Q: What does r2SCAN give for YMoN3 (space group Cmcm) (at 600 K)?
A: The median speed of the phonons responsible for heat conduction along the easiest heat-flow direction is 2.9 km s⁻¹ and the τ_median of heat carriers along the axis of largest κ is 4.4 ps.